Calculated properties

crystal  symmetry  functional  bulk modulus B [GPa]
VPtS₃Te  P3m1  rVV10  42
Mg₂HfIn  P4/mmm  PET-OMat-S (machine-learned potential)  65
TaAgCu₄  F4̄3m  DFT-PBEsol  186
Mg₄RhAg  P4/mmm  DFT-PBEsol  66